First-principles data

Formula	Case	Functional	Result
Ru(CH2CHCH2)2 + N2H4 → Ru(CH2CHCH2)2(NH2)2 (gas phase, oxidative addition)	-	ωB97X-D3(BJ)	product-state d_N–N of the scissile bond after cleavage 2.51 Å; residual Mayer bond order of the cleaved N-N bond in the product 0.06; Ru-N distance in the product (new bond) 1.94 Å; MBO of the newly formed Ru–N bond in the product 0.85; Hirshfeld (stockholder) charge of ruthenium in the product 0.49 e
transition state for the oxidative addition reaction MoI4 + N2H4 → Mo(NH2)2I4 in the gas phase	on the triplet potential energy surface, elementary step 2 of 2	ωB97X-D3(BJ)	interatomic distance for the N–N bond that undergoes cleavage 1.94 Å; Mayer bond order of the N-N bond cleaved in the reaction 0.50; r(Mo–N) for the shorter of the bonds formed in the reaction 2.03 Å; Mayer BO of the shorter Mo-N bond created by the reaction 0.89; Mo–N bond length (longer bond formed by the reaction) 2.18 Å; Mo-N Mayer index, longer of the reaction's new bonds 0.59